{"compound": "hexagonal molybdenum phosphide", "system": "(112̄0) facet, film 8.1 angstroms in thickness", "method": "RPBE", "mean density of states in a window of roughly ±0.2 eV centred on EF [states/eV per atom]": 0.940}
{"compound": "Sr₂ZrTiO₆", "space_group": "I4/m", "system": "(100) facet, film 8.5 angstroms in thickness", "method": "MACE-MPA-0+D3(BJ) (machine-learned potential)", "γ_surf [J m⁻²]": 1.31}
{"compound": "SnHf₃O₈", "space_group": "Immm", "system": "(001) facet, film 6.8 angstroms in thickness", "method": "PBEsol", "ionization potential (IP) [eV]": 7.62}
{"compound": "indium monosulfide (InS)", "space_group": "P6₃/mmc", "system": "2D slab, number of layers: 2", "method": "PBEsol+D3(BJ)", "electron affinity (EA) [eV]": 4.69}
{"compound": "Sc₂InGaAl₂N₆", "space_group": "C2", "method": "PET-OMAD-S (machine-learned potential)", "atomic volume [Å3/atom]": 10.2}
{"compound": "scheelite-type PbWO4", "space_group": "I41/a", "system": "(001) surface, 11.6 Å film", "method": "HSE06@PBE", "remark": "doubtful: the step to a band edge, which was taken from another method's bands, may not hold here", "electron affinity (EA) [eV]": 3.62}
{"compound": "NbVO₅", "space_group": "Cc", "system": "N replacing O (site 5 of 5), 1 in every 20 substituted", "method": "PBEsol", "lattice parameter a [Å]": 12.40, "unit-cell edge length b [Å]": 4.787, "unit-cell parameter c [Å]": 5.477, "⟨dNN⟩ (dopant site, 2-fold coordination) [Å]": 1.906, "ΔV/V (per-atom volumes) [%]": 0.573}
{"compound": "tungsten disulphide (WS₂)", "space_group": "P6₃/mmc", "experiment": "formation enthalpy -259.41 kJ/mol (298 K)", "method": "LDA", "remark": "doubtful: it includes the strain energy of another functional's geometry", "ΔHf [eV/atom]": -1.04}